Simulation summary

r2SCAN+rVV10 gives a shorted capacitor of tetragonal (P4mm) PbZr0.5Ti0.5O3 (001) between Ir(001) electrodes (16 cation planes thick, ending in (Zr,Ti)O2 below and PbO above, ordered alloy, fcc Ir strained to fit the film, abrupt single-domain model, polarized away from the top interface, planes counted from the interface that the polarization points away from) (remark: not checked against measurements) a density of states at the Fermi level in cation plane 13 of 0.00070 per eV per cation, a density of states at the Fermi level in cation plane 14 of 0.0069 per eV per cation, a density of states at the Fermi level in cation plane 15 of 0.025 per eV per cation and a density of states at the Fermi level in cation plane 16 of 0.12 per eV per cation.